Simulation summary

compound, symmetry, system, theory, remark, result
In5GaN4As2, "P31m, no. 157", "Si-for-As substitution, 1 of 6 replaced", DFT-HSE06, -, maximum atom-resolved spin moment 0.207 μ_B
NaLiO8Cl2, "Amm2, no. 38", "(010) surface, film thickness 3.4 Å", DFT-PBE, -, ionization energy 7.42 eV
VMo4 intermetallic, "Fmmm, no. 69", -, DFT-PBE, -, density of states within about 0.2 eV of the Fermi energy 0.557 states/eV per atom
vanadium iron antimonide (VFeSb), "F-43m, no. 216", -, DFT-r2SCAN, -, atomic volume 15.9 Å3/atom
TaGe2Sb, "R3m, no. 160", "(11-20) surface, film thickness 5.5 Å", DFT-PBEsol, -, density of states within about 0.2 eV of the Fermi energy 0.599 states/eV per atom
YNi3Rh2 intermetallic, "P6/mmm, no. 191", -, DFT-PBE, doubtful: the cell and its end members may not have kept one structure, "E_mix (ref. YNi5 and YRh5, both P6/mmm) 12.65 meV/atom"
SiC2, "P-3m1, no. 164", "(11-20) surface, film thickness 4.4 Å", non-SCC DFTB (tight binding), -, surface energy σ 2.09 J m-2
AlTaO4, I-4m2, "(100) surface, 5.7 Å film", MACE-MPA-0 (machine-learned potential), -, surface energy σ 0.98 J m-2